Cs2InGaTe4 in C2/c, temperature: 300; Boltzmann equation in PET-MAD, on a structure that the potential relaxed and DFT didn't; relative coherence contribution to the lattice thermal conductivity at 300 K (BTE, machine-learned potential): 42.15 %; four-phonon scattering fraction for heat-carrying phonons at 300 K (BTE, MLIP): 16.7 %; phonon mean free path at 50% cumulative lattice thermal conductivity at 300 K (BTE, machine-learning potential): 13.8 nm; aa component of the lattice thermal conductivity tensor at 300 K (phonon Boltzmann equation, ML interatomic potential): 0.29 W/m-K; MLIP-BTE κ_l ∥ b at 300 K: 0.29 W/m-K; lattice thermal conductivity along the c axis at 300 K (BTE, MLIP): 0.17 W/m-K